Hf0.5Zr0.5O2 with the monoclinic P21/c structure and dual cation substitution by Ga (12.5%) and Ta (12.5%) (cell and ions relaxed to zero stress, single Hf12Zr12Ga4Ta4O64 SQS cell) was studied in r2SCAN+rVV10, where its mean Z* of Ga equals 3.62 e, its mean Z* of Hf equals 5.20 e, its mean Z* of Zr equals 5.26 e, its mean Z* of Ta equals 6.19 e and its mean Z* of O equals -2.57 e.
Within r2SCAN+rVV10, the tetragonal polymorph of HfO2 (P42/nmc) with 25% of its cations replaced by Zr so that one cation plane normal to the polar phase's a axis is filled before the adjacent one is started (unstrained Hf24Zr8O64 supercell) is found to have a Bader charge of Zr (average) of 2.70 e, a Bader charge of Hf (average) of 2.74 e and a Bader charge of O (average) of -1.36 e.
As measured, ZrAl3 (phase not stated) has a work function of 3.31 eV (1400 K, approximate). The (101) facet of zirconium trialuminide (I4/mmm, No. 139) (outer planes as cut: Al/Al/Al/Zr at depths of 0.0/0.5/1.0/1.5 Å, axes: 4.0 × 4.0 × 17.3 Å) was studied in RPBE//rev-vdW-DF2 (remark: not checked against measurements), where its vacuum work function equals 4.48 eV.
6-atom palladium cluster on the (111) surface of copper (most stable 3D or vertical isomer) was studied in r2SCAN+rVV10, where its shortest Pd-Pd bond length in the cluster equals 2.63 Å, its d_min to surface Cu equals 2.41 Å, its total Bader charge of the cluster equals -0.85 e, its net Hirshfeld spin moment of the cluster equals 0.0 Bohr magnetons and its cluster adhesion energy referenced to the unrelaxed gas-phase cluster in its supported shape (positive means bound) equals 12.04 eV.
the reaction BH2OC(CH3)(CHC(CH3)(O))* → BHOC(CH3)(CHC(CH3)(O))* + H* on Co(0001) was studied in rev-vdW-DF2 (remark: this method missed its lab check), where its barrier height from the adsorbed reactant to the transition state equals 0.18 eV and its ETS relative to the gas-phase reactant equals -1.47 eV.
The jump of one solute V atom into a neighboring Ir vacancy in Ir (Fm-3m) (2.72 Å jump with fractional vector 0, 0.5, 0.5) was studied in PBEsol + a wind-force scattering model (remark: the same calculation in r2SCAN missed its lab check; not relaxed in its magnetic state; its sign is often wrong in transition metals), where its wind effective valence times resistivity, K, with the current parallel to the atomic jump (negative sign for a wind force along the electron flow) equals 151 μΩ cm.
Within ωB97X-D3(BJ), gaseous ZrCl4(NMe3)⁻ (doublet, anion of: tetrachloro(trimethylamine)zirconium) is found to have a zero-point energy of 3.491 eV.
Within rev-vdW-DF2, the reaction MoO(NH)Cl4* → MoO(NH)Cl3* + Cl* on Mo/N-terminated β-Mo2N(001) (remark: this method missed its lab check) is found to have a barrier height from the adsorbed reactant to the transition state of 0.04 eV.
Within a collision-limit estimate on ωB97M(2)//PBE0-D3(BJ), the gas-phase reaction BH(NMe2)2 → B(NMe2)2 + H (remark: not checked against measurements) is found to have an upper bound on log10(k∞/s⁻¹) at 200 °C of -32.1, an upper bound on log10(k∞/s⁻¹) at 300 °C of -23.5 and an upper bound on log10(k∞/s⁻¹) at 400 °C of -17.4.
cation-codoped polar orthorhombic ZrO2 containing Sc (3.12% of cation sites) and Ta (3.12% of cation sites) (cell and ions relaxed to zero stress, single Zr30ScTaO64 SQS cell) was studied in r2SCAN, where its mean static dielectric constant at fixed strain equals 26.0, its static relative permittivity εr along the long axis a at constant strain equals 22.0, its strain-clamped static dielectric constant εbb equals 28.2 and its polar-axis (c) static dielectric constant, strain-clamped equals 27.8.
the elementary step SiI4* → SiI3* + I* on the Si-terminated (210) surface of TiSi (cell with b < c < a) was studied in optB88-vdW//rev-vdW-DF2 (remark: the same calculation in rev-vdW-DF2 missed its lab check; an adsorbate has partly split; it probably has a faster way to split), where its barrier height from the adsorbed reactant to the transition state equals 0.07 eV.
Within r2SCAN+rVV10, SiMe3(NHSiMe3) adsorbed on fluorinated monoclinic HfO2(001), with 7.6 bridging F per nm² (coverage 0.95 × 10¹⁴ cm⁻², molecular state) (remark: not checked against measurements; one of several forms of this termination; the surface is metastable, as it has a lower form) is found to have an adsorbate binding energy Eb (more negative = stronger binding) of -1.09 eV.
Within RPBE//rev-vdW-DF2, the reaction 1/2 [RhCl3]2(g) + 3 SiH3Cl(g) → RhSi(s) + 2 SiHCl3(g) + 7/2 H2(g) (remark: this method missed its lab check, putting depositions too far uphill) is found to have an electronic contribution to the reaction energy of -5.42 eV, a ΔG_rxn (200 °C, each gas at 1 bar) of -6.28 eV, a ΔG_rxn (300 °C, each gas at 1 bar) of -6.44 eV and a ΔG_rxn (400 °C, each gas at 1 bar) of -6.60 eV.
Within rev-vdW-DF2//r2SCAN+rVV10, the reaction Ru(EtCp)(NC4H4) → C11H12NRu* + H* (by C-H scission; Ru(EtCp)(NC4H4) = (ethylcyclopentadienyl)(pyrrolyl)ruthenium) on a-MoO3 with 4.1 OH/nm² (Mo native oxide model) (surface cell area 1.46 nm²) (remark: not checked against measurements; one patch of a glass that a learned potential made) is found to have an E(adsorbed products) − E(separated reactants) of -0.59 eV.
Within LDA, polar orthorhombic (Pca21) HfO2 with Sc on 3.12% of the cation sites and F on 1.56% of the anion sites (stress-free, one quasi-random Hf31ScO63F cell, uniform polarization reversal with the polar and spacer layers swapping roles) (remark: not checked against measurements) is found to have an end-point energy difference of the switching path (final minus initial) at fixed dopant arrangement of 17.2 meV per formula unit and a Ps = ΔP/2 along the c axis of 55.8 μC/cm².
Within r2SCAN+rVV10, Zn-doped m-ZrO2 (P21/c), 6.25 cat% Zn, with 3.12% compensating O vacancies (cell and ions relaxed to zero stress, single Zr30Zn2O62 SQS cell) is found to have an average effective coordination number of Zn of 5.2, a mean bond length around Zn of 2.076 Å, an average effective coordination number of Zr of 6.6, a mean bond length around Zr of 2.135 Å, an average effective coordination number of O of 3.4 and a mean bond length around O of 2.133 Å.
O-O bond scission in adsorbed O2 to give 2 O* on Ru(10-15) precovered by 8.9 O nm⁻² (supercell area of 1.35 nm²) was studied in r2SCAN+rVV10//rev-vdW-DF2 (remark: not checked against measurements; the layer rearranges into a higher form than its reference, and a lower one may exist; the search may have missed a lower arrangement of the layer), where its surface reaction energy ΔE, each adsorbate in its own cell equals -2.13 eV.
an isolated system of one neutral neon atom and one neutral barium atom (lowest electronic state found, positive when Ba carries the partial positive charge) was studied in scalar-relativistic r2SCAN, where its electric dipole moment μ(r = 0.2 Å) equals 5.39 D, its electric dipole moment μ(r = 0.25 Å) equals 4.16 D, its electric dipole moment μ(r = 0.3 Å) equals 1.76 D, its electric dipole moment μ(r = 0.4 Å) equals -1.39 D, its electric dipole moment μ(r = 0.45 Å) equals -1.70 D and its electric dipole moment μ(r = 0.5 Å) equals 0.00 D.
Y3NiAl3Ge2 (P-62m) (r2SCAN structure) was studied in LAK, where its average Fermi velocity equals 4.73 ×10⁵ m/s.
the reaction of H2O with GeH(OH)(SiH3)2 in water to give H2 and Ge(OH)2(SiH3)2 (pure water as a continuum only, non-dissociated solutes at 1 mol/L) was studied in ωB97M-V/SMD//B3LYP-D4 (remark: checked against only a few measurements), where its ΔG of reaction (25 °C) equals -15.3 kJ mol⁻¹ and its reaction electronic energy equals -2.1 kJ mol⁻¹.
Ta–N bond cleavage in TaO(OH)2-NHTaO(OH)2 (a cluster model of an oxidized tantalum nitride surface) by HF2⁻ in aqueous solution (extra explicit waters: 3, etchant: 1 M, path: new group binds to the metal first) was studied in ωB97M-V/C-PCM//B3LYP-D4 (remark: this method missed its lab check; the change with temperature is unreliable; the metal has fewer neighbors than in many solids, so may react far more easily than its film; the metal may hold too few waters; ωB97M-V's barriers on metals are below measured ones; forms with a further bridge, which can be much lower, were left out), where its log10 of the Eyring rate constant per bond (s⁻¹) at 80 °C and 1 M etchant equals 4.4.
N2* on Co/Si-terminated CoSi(100) was studied in rev-vdW-DF2 (remark: this method missed its lab check), where its adsorption energy ΔE_ads (exothermic negative) equals -1.00 eV and its formation energy relative to NH3(g) and H2(g) equals 0.68 eV.
Within B2GP-PLYP-D3(BJ)//ωB97X-D3(BJ), the gas-phase ion-pair formation e⁻ + CHFI → CFI⁺ + H⁻ + e⁻ (remark: not checked against measurements) is found to have a thermodynamic threshold energy at 0 K of 12.06 eV.
Within rev-vdW-DF2//r2SCAN+rVV10, RuCp2 adsorbed on bare Si(100), with buckled dimers (p(2×2)) (coverage 0.85 × 10¹⁴ cm⁻², molecular state) (remark: the same calculation in r2SCAN+rVV10 missed its lab check; partly dissociated, with a bond stretched by over 18%) is found to have an adsorbate binding energy Eb (more negative = stronger binding) of -2.03 eV.